Simulation summary

Al₂AuCuTa₈ (P422)
functional: PET-MAD-S 1.6 (machine-learned potential)
volume: 17.0 Å³/atom

Al₄Ba₃ (Immm)
functional: PET-MAD-S 1.6 (machine-learned potential)
volume: 35.1 Å³/atom